DFT results

crystal & space group & system & method & remark & result \\
\hline
ilmenite CdTiO$_3$ & R$\bar{3}$ & - & a search for surface states (r2SCAN) & may differ on a face or cut of like energy & computed extension of empty surface states into the gap from the conduction band edge 0.00 eV; computed energy by which filled surface states extend into the bandgap 0.05 eV; computed energy range of the band gap covered by surface states 0.05 eV \\
V$_4$Mo$_3$Al intermetallic & P4/mmm & - & r²SCAN & - & lowest E$_f$ (antisite pair) -0.64 eV \\
Zr$_3$O$_3$N$_2$ & Cmcm & Cl at an interstitial site (Cl$_{i}$) & the study of a defect (r2SCAN, against HSE06's band edges) & - & mid-gap defect formation energy in the most favourable chemical-potential limit 2.04 eV; formation energy of interstitial Cl at mid-gap, referenced to elemental Cl -0.40 eV \\
zirconium rhenium silicide ZrReSi & P$\bar{6}$2m & (10$\bar{1}$1) surface & r²SCAN & - & E$_{surf}$ 2.86 J/m² \\